{"compound": "trigonal Rb2Ba4S5", "space_group": "P-3m1", "method": "r²SCAN+rVV10", "magnetic moment [μB/atom]": 0.00}
{"compound": "trigonal BaPtSbH", "space_group": "P3m1", "method": "DFT-PBEsol", "crystallographic density D_x [g/cm³]": 8.53, "DOS at the Fermi level [per eV per atom]": 0.42}
{"compound": "half-Heusler LiAuSb", "method": "DFT-PBE", "cell volume per atom [A^3/atom]": 21.7}
{"compound": "monoclinic RbBiO2", "space_group": "C2/c", "method": "DFT-r2SCAN", "crystallographic density D_x [g/cm³]": 6.34, "energy of cohesion [eV per atom]": 3.64}
{"compound": "EuTa2W2C5", "space_group": "R-3m", "method": "DFT-r2SCAN", "cell volume per atom [A^3/atom]": 11.6}
{"compound": "BiCoF6", "space_group": "P-1", "method": "DFT-HSE06", "magnetic moment [μB/atom]": 0.50}
{"compound": "trigonal K3As5O9", "space_group": "P31m", "method": "DD-r²SCANH with spin-orbit coupling", "calculated E_gap [eV]": 5.94}
{"compound": "orthorhombic BaZn2BiSb", "space_group": "Pnma", "method": "r²SCAN+D3", "crystallographic density D_x [g/cm³]": 7.03, "formation energy ΔE_cp relative to the most competing phases [meV per atom]": 17}
{"compound": "Y5Sc2B13", "space_group": "Pm", "method": "DFT-PBE", "shear elastic modulus [GPa]": 114, "elastic modulus (E) [GPa]": 270}
{"compound": "monoclinic lithium tetrafluoroaurate (LiAuF4)", "space_group": "C2/c", "method": "DFT-HSE06", "calculated minimum direct band gap [eV]": 4.35}
{"compound": "CsTlTe", "space_group": "Pnma", "method": "DFT-PBE", "calculated minimum direct band gap [eV]": 1.57}
{"compound": "Cs2Li4Te2Se", "space_group": "I4/mmm", "method": "G₀W₀@r²SCAN (with r²SCAN's spin-orbit coupling added)", "calculated direct QP gap (G₀W₀+SOC) [eV]": 3.82, "calculated direct QP gap minus fundamental QP gap (G_0W_0, SOC included) [eV]": 0.04}